Computed values

wurtzstannite copper zinc germanium sulfide by HISS => calculated Eg (HISS) 2.30 eV, calculated HISS minimum direct gap minus fundamental gap 0.00 eV [experiment: band gap = 2.04 eV (orthorhombic)]
CaAl2Si2-type Mg2BaAs2 (space group No. 164) by HISS => calculated Eg (HISS) 1.90 eV, calculated HISS minimum direct gap minus fundamental gap 0.61 eV
Ga4ZnAs4S (space group No. 160) by HISS => calculated Eg (HISS) 1.87 eV, calculated HISS minimum direct gap minus fundamental gap 0.00 eV
Zn4Se3S (space group No. 160) by HISS => calculated Eg (HISS) 2.93 eV, calculated HISS minimum direct gap minus fundamental gap 0.00 eV
kesterite ZnCu2SiTe4 by HISS => calculated Eg (HISS) 1.57 eV, calculated HISS minimum direct gap minus fundamental gap 0.28 eV [experiment: ZnCu2SiTe4 (stannite, I-42m): band gap = 1.47 eV (300 K, direct)]
Zn2Na3SbO6 (space group No. 12) by HISS => calculated Eg (HISS) 5.01 eV, calculated HISS minimum direct gap minus fundamental gap 0.13 eV
LiNbO3-type zinc metastannate (space group No. 161) by HISS => calculated Eg (HISS) 4.20 eV, calculated HISS minimum direct gap minus fundamental gap 0.00 eV [experiment: band gap = 3.4 eV]
ilmenite-type sodium niobate (space group No. 148) by HISS => calculated Eg (HISS) 6.46 eV, calculated HISS minimum direct gap minus fundamental gap 0.00 eV [experiment: NaNbO3 (Pbcm): band gap = 3.4 eV (photoconductivity)]